Compound, Symmetry, System, Functional, Remark, Result
gaseous InCl2(hfac), -, name: dichloro(hexafluoroacetylacetonato)indium, G0W0@ωB97X-D3(BJ)//ωB97X-D3(BJ), not checked against measurements, "BE of occupied level 14 (levels counted from the highest, degeneracies grouped) 17.4 eV; BE of occupied level 15 (levels counted from the highest, degeneracies grouped) 17.5 eV; BE of occupied level 16 (levels counted from the highest, degeneracies grouped) 17.5 eV; BE of occupied level 17 (levels counted from the highest, degeneracies grouped) 18.0 eV; BE of occupied level 18 (levels counted from the highest, degeneracies grouped) 19.3 eV; BE of occupied level 19 (levels counted from the highest, degeneracies grouped) 19.5 eV"
YAG (yttrium aluminum garnet), "Ia-3d, #230", "calcium on the aluminum site (Ca(Al)), Wyckoff 16a site, 6-fold coordinated by O, mean neighbour distance 1.92 Å", HSE06, -, "nearest-neighbour Ca–O distance, charge state +1 2.19 angstrom; off-center distance of the Ca dopant, charge state +1 0.09 angstrom; nearest-neighbour Ca–O distance, charge state -1 2.21 angstrom; off-center distance of the Ca dopant, charge state -1 0.00 angstrom"
a single Re adatom on bare wurtzite ZnO(10-10), -, unreacted with the surface, HSE06+D3(BJ)//r2SCAN+rVV10, the same calculation in r2SCAN+rVV10 missed its lab check; rests on an intact structure that is metastable against reacting with the surface, "atomic binding energy to the surface, referenced to the atom in vacuum (positive if bound) 1.97 eV"
amorphous Ga-Zn oxide (Ga:Zn = 1:5), -, "Zn atom (bonded to 4 O; 3.51 Å from the defect) at an O vacancy holding one H (charge +1; as H on metal; the missing O was bonded to 1 Ga and 3 Zn; nearest metals Ga at 1.8 Å, Zn at 2.1 Å, Zn at 2.6 Å, Zn at 2.8 Å and Ga at 3.2 Å)", LAK on r2SCAN geometries, such values missed their lab check; a learned potential made the glass, ⁶⁷Zn NQCC (C_Q) 23.8 MHz
AlN (aluminum nitride), -, "oxygen–silicon complex (O(N)–Si(Al)), charge +1, spin 1/2, about Cs symmetry, nucleus: N with 1 Si at 1.78 Å and 3 Al at 1.92 to 1.95 Å, 1.78 Å from the atom with the most spin, mean of 2 alike", r2SCAN on HSE06 geometries, this charge is never the stable one, quadrupolar coupling constant C_Q for nitrogen-14 1.03 MHz; Voronoi spin population of the atom 0.060 electrons
amorphous oxide with a metal composition of In:Ga:Zn = 2:1:3, -, "Zn atom (bonded to 4 O; to 3 O without the defect; 3.81 Å from the defect) at interstitial H (charge -1; as a hydroxyl; nearest metals Ga at 2.3 Å, Zn at 2.6 Å, Ga at 2.6 Å, In at 2.8 Å and In at 2.8 Å)", HSE06 on r2SCAN geometries, "such values missed their lab check; a learned potential made the glass; metals trap two of the electrons, and in HSE06 such forms are almost never as stable as charge +1; includes a lasting rearrangement of the glass", ⁶⁷Zn NQCC (C_Q) 25.9 MHz
bare Ir(111), -, "Al atom (bonded to 3 N, and to Ir of the surface) of intact adsorbed Al(NMe2)3, coverage 0.98 per nm²", RPBE ΔSCF on r2SCAN+rVV10 geometries, "its lab check passed, but had no case like this; its calibration, in a metal, may not carry over", "Al 2p3/2 binding energy (referenced to the Fermi level, calibrated to one measured line) 72.52 eV"
clean Al(111), -, "Cl atom (bonded to Al of the surface; one of 2 alike) of intact adsorbed Si2Cl6, surface coverage 0.91 nm⁻²", r2SCAN+rVV10, "partly dissociated, with a bond stretched by over 18%; at best metastable, as a reacted form is lower", Cl–Al bond length to the surface 2.32 angstrom; height z (z = 0 at the top heavy atom of the adsorbate-free surface) 2.6 angstrom
"hydroxylated α-cristobalite SiO2(101) (single silanols, 4.9 OH/nm²)", -, "band of the rock of CH3 bonded to Si (the highest in wavenumber of 3 such; 3 modes per cell) at the reacting site before the step O-SiMe3* + GaMe3 → O-GaMe2* + SiMe4 (earlier: SiMe3(NMe2) binds at O-H and loses NMe2 as HNMe2), supercell cross-section 1.6 nm²", GGA-PBEsol, such values missed their lab check in r2SCAN+rVV10, mean harmonic wavenumber weighted by IR intensity 831 cm^-1
V2AlC (vanadium aluminum carbide), "P63/mmc, #194", nickel on the aluminum site (Ni(Al)), r²SCAN, not checked against measurements, "Ni impurity formation energy, referenced to bulk Ni and bulk Al 0.90 eV"
a-InGaZnO4 (6.9 OH/nm²), -, "band of the twist of SiH2 bonded to two O (one mode per cell) at the reacting site after the step O-SiH3* + H2O → O-SiH2(OH)* + H2 (earlier: SiH3(NiPr2) binds at O-H and loses NiPr2 as HNiPr2), supercell cross-section 1.2 nm²", GGA-PBEsol, "such values missed their lab check in r2SCAN+rVV10; one small patch, and a learned potential made the glass; the product may have lower forms", harmonic vibrational wavenumber ν̃ 696 cm^-1
polar orthorhombic (Pca21) HfO2 with Ga on 9.38% of the cation sites and V on 9.38% of the cation sites, -, "stress-free, one quasi-random Hf26Ga3V3O64 cell", GGA-PBEsol, not checked against measurements, lattice constant a 5.264 angstrom; lattice constant b 4.970 angstrom; unit-cell edge c 5.019 angstrom
amorphous oxide with a metal composition of In:Ga:Zn = 4:1:1, -, "O atom (bonded to 3 In and 1 Zn; 2.96 Å from the defect) at interstitial H (charge +1; as a hydroxyl; nearest metals Zn at 2.3 Å, Ga at 2.5 Å, In at 2.6 Å, In at 3.4 Å and In at 3.4 Å)", r²SCAN, "not checked against measurements; a learned potential made the glass; includes a lasting rearrangement of the glass; without the cell's charged background, about 0.2 eV higher per unit of positive charge; with the core hole its sign may differ", "O 1s BE shift (initial state only) vs. mean O BE of the defect-free film 0.12 eV; O 1s BE shift (initial state only, same atom, defective minus pristine) -0.04 eV"
subsurface interstitial N under the Si-terminated PtSi(011) surface, -, "axes b < a < c, 1.3 N atoms/nm², most stable site up to 2.37 Å deep", rev-vdW-DF2, "this method missed its lab check on pure metals; a whole plane shifted sideways, so it may depend on the slab's size; reference state: metastable, as a structure with a displaced host atom lies lower", energy relative to the N adatom -0.18 eV
Ti_3/4H-SiC(0001) with each topmost Si atom capped by one H, -, "best structure found, including reacted configurations", rev-vdW-DF2, "the same calculation in r2SCAN+rVV10 missed its lab check; it reacts with the surface, and a lower structure may well be missing", E_b/n relative to isolated adatoms (positive = attractive) 1.88 eV
aluminum on the gallium site near the interface of a-Al2O3 on a-InGaZnO4, -, "site in the amorphous InGaZnO4 film, 1.1 Å off interface 1, CN = 4 (O)", HISS, one site in one model; the same calculation in HSE06 missed its lab check, (+1/0) charge transition level above the VBM of amorphous InGaZnO4 1.55 eV
rhombohedral LN, "R3c, #161", cadmium on the lithium site (Cd(Li)), HSE06, this method missed its lab check on levels, PL band width W(300 K) for hole capture by the 0 state 0.60 eV
"Rh(100) surface carrying 27.9 adsorbed fluorine atoms per nm², with no termination before adsorption", -, "reaction F(g) → F(surface), 1.15 nm^2 surface supercell", RPBE//r2SCAN+rVV10, "r2SCAN+rVV10 missed its lab check; a rebuilt layer, which a real surface needn't reach; its electronic state is in doubt; r2SCAN+rVV10's magnetism here may be an artefact", "integral reaction energy at this coverage, averaged from zero coverage -2.86 eV"
Al(N(CH3)2)2(Me-amd) adsorbed on Al-terminated Ni2Al3(10-11), -, "Me-amd: N,N'-dimethylacetamidinate", detailed balance with unit sticking on r2SCAN+rVV10//rev-vdW-DF2, the same calculation in rev-vdW-DF2 missed its lab check on binding energies, log10 k_des(200 °C) in s⁻¹ -12.8; log10 k_des(300 °C) in s⁻¹ -6.5; log10 k_des(400 °C) in s⁻¹ -2.2
F-43m phase of AlSb with Si-for-Al substitution at 6.25% of the Al positions (doping level 1.1×10²¹ cm⁻³), -, "periodic dopant array, charge state q = 0, cell fixed to the undoped r2SCAN+rVV10 lattice, no SOC", TASK on r2SCAN geometries, not checked against measurements, net magnetisation per impurity atom 0.82 μ_B; local magnetic moment of Si 0.13 μ_B; spin moment on the atoms adjacent to Si 0.21 μ_B
HCHO* → HCO* + H* on Ru(0001) precovered with 1.3 hfac nm⁻², -, "1.59 nm² cell, hfac: hexafluoroacetylacetonate", rev-vdW-DF2, this method missed its lab check on clean surfaces' barriers; any barrier to entering the layer is left out, "apparent activation barrier, referenced to the gas-phase reactant -1.33 eV"
a-Al2O3 (7.2 OH/nm²), -, "band of the O-H stretch of hydrogen-bonded OH bonded to two Al (the higher in wavenumber of 2 such; one mode per cell) at the reacting site after the step O-H* + HfCl4 → O-HfCl3* + HCl, supercell cross-section 1.1 nm²", GGA-PBEsol, "one small patch, and a learned potential made the glass; other bonds also changed, which the equation doesn't show; the product may have lower forms", avg. bond length (stretching bonds) 1.001 angstrom
P vacancy-F complex in the near-interface region of coherent In0.5Ga0.5As on (001) InP, -, "depth in InP = 2.3 Å, relative to interface 1", HISS, one site in one model; a metastable level in HSE06; includes a wider rearrangement of the stack; the same calculation in HSE06 missed its lab check, Fermi level position above the In0.5Ga0.5As VBM where the stable charge state changes between +1 and 0 0.22 eV
gas-phase dissociation Pt(OH)(Me-amd) → Pt(Me-amd) + OH, -, "Me-amd: N,N'-dimethylacetamidinato", PBE0-D3(BJ)//ωB97X-D3(BJ), not checked against measurements, ΔE_diss(0 K) 4.15 eV